As4Ga5Sb (R3m), biaxially strained by -1% in the (10-10) plane by MACE-MPA-0 (machine-learned potential) → total energy per atom referenced to zero strain 1.709 meV per atom, mean in-plane stress σ∥ (positive = tensile) -1.120 GPa
BrCsI2Sn perovskite (P4/mmm), -1.5% uniaxial strain parallel to [100] by PBEsol → total energy per atom referenced to zero strain 1.491 meV per atom, axial stress under uniaxial loading (tensile positive) -0.624 GPa